[r2SCAN+rVV10] SnSe3 (space group P2): density = 5.39 g/cm³, energy above competing phases = 20 meV/atom, cohesive energy = 3.21 eV/atom
[r2SCAN] orthorhombic ThNbB4 (space group Cmmm, orthorhombic): density = 8.63 g/cm³, cohesive energy = 6.85 eV/atom, states at Fermi level = 0.263 per eV per atom
[r2SCAN+U+rVV10] tetragonal TiF4 (space group I4/mmm, tetragonal): density = 3.49 g/cm³ [measured: TiF4 (Pnma): density 2.798 g/cm³ (293.7 K)]
[r2SCAN+rVV10] 1T-PdS2 (space group P-3m1), no spin: density = 5.38 g/cm³, cohesive energy = 3.78 eV/atom, states at Fermi level = 0.265 per eV per atom [measured: PdS2 (orthorhombic, Pbca): density 4.71 g/cm³]
[r2SCAN] cubic Rb2LuIrO6 (space group Fm-3m, cubic): density = 7.54 g/cm³, energy above competing phases = 15 meV/atom, cohesive energy = 4.84 eV/atom, states at Fermi level = 0.52 per eV per atom
[rev-vdW-DF2] GeAs2S (space group R3m): density = 4.81 g/cm³, energy above competing phases = 27 meV/atom, states at Fermi level = 0.08 per eV per atom
[r2SCAN] monoclinic Zn3Sb2As4 (space group P21/c, monoclinic): density = 5.30 g/cm³, energy above competing phases = -4 meV/atom, cohesive energy = 2.52 eV/atom
[r2SCAN] Mn3IrCu3Te (space group C2/m): density = 9.74 g/cm³, energy above competing phases = 361 meV/atom, cohesive energy = 3.79 eV/atom, states at Fermi level = 0.44 per eV per atom
[r2SCAN] In3B4 (space group P-3m1): density = 5.74 g/cm³, energy above competing phases = 91 meV/atom, cohesive energy = 4.47 eV/atom, states at Fermi level = 0.18 per eV per atom
[r2SCAN] orthorhombic Sr4CaSi2 (space group Pbam, orthorhombic): density = 3.01 g/cm³, energy above competing phases = 139 meV/atom, cohesive energy = 2.95 eV/atom, states at Fermi level = 0.28 per eV per atom
[r2SCAN+U] orthorhombic Ba2FeCrO5 (space group Imma, orthorhombic): density = 5.92 g/cm³, energy above competing phases = 20 meV/atom
[r2SCAN+rVV10] orthorhombic MgRu2Te5 (space group Pca21, orthorhombic): density = 7.53 g/cm³, energy above competing phases = 99 meV/atom, cohesive energy = 3.93 eV/atom